Calculated properties

A (0001) slab of AgPd3 (P6_3/mmc) (4.6 Å thick film) was studied in vdW-DF-cx, where its density of electronic states g(E) within roughly 0.2 eV on either side of the Fermi level equals 1.447 states/eV per atom.

Within DFT-r2SCAN, the (101) surface of V5Cr4Ni (P4/mmm) (5.7 Å film) is found to have a density of electronic states g(E) within roughly 0.2 eV on either side of the Fermi level of 0.987 states/eV per atom.